{"formula": "LaFBrI", "sg": "R3m", "xc": "vdW-DF-C09", "formation energy [eV/atom]": -3.15}
{"formula": "Pd3Ir3Ge2Si", "sg": "Amm2", "xc": "HSE06", "remark": "doubtful: it includes the strain energy of another functional's geometry", "formation energy [eV/atom]": -0.47}
{"formula": "Ti2ScB6", "sg": "P6/mmm", "xc": "HSE06", "remark": "doubtful: it includes the strain energy of another functional's geometry", "formation energy [eV/atom]": -1.06}
{"formula": "Zr2SbP", "sg": "P6_3/mmc", "xc": "PET-OMAD-S (machine-learned potential)", "formation energy [eV/atom]": -1.23}
{"formula": "AlInSSe", "sg": "Pm", "xc": "rVV10", "formation energy [eV/atom]": -0.69}
{"formula": "ZrV3", "sg": "Fm-3m", "xc": "r2SCAN", "formation energy [eV/atom]": 0.22}
{"formula": "CdMgO2", "sg": "R3m", "xc": "RPA@r2SCAN", "formation energy [eV/atom]": -2.01}
{"formula": "CsBC", "sg": "P-6m2", "xc": "mBEEF", "formation energy [eV/atom]": 0.86}